CoIr4(0001) surface (space group P6_3/mmc), sites: 1 | RPA, on RPBE's structures | adsorption energy of H2O in the RPA: -0.04 eV | adsorption energy of NH3 in the RPA: -0.82 eV | adsorption energy of H2O less that of NH3 in the RPA: 0.78 eV
MoC (space group Immm), (001) surface, sites: 1 | RPA, on RPBE's structures | adsorption energy of H2O in the RPA: -0.08 eV | adsorption energy of NH3 in the RPA: -0.74 eV | adsorption energy of H2O less that of NH3 in the RPA: 0.66 eV